Within PBEsol, HfSi2 (Cmcm) (C49 structure, axes c < a < b, in shear on (100) along [001], other stresses relaxed) (remark: the same calculation in r2SCAN missed its lab check; in r2SCAN an instability sets in before the peak) is found to have an ideal shear strength (first maximum of the true stress) of 18.6 GPa.

6L WS2 (AbA BcB AbA BcB CaC BcB) (sites lettered from the bottom, anions in capitals) was studied in optB86b-vdW (remark: not checked against measurements; this method probably binds layers somewhat too strongly), where its interlayer binding energy Eb per interface equals 25.14 meV/Å^2.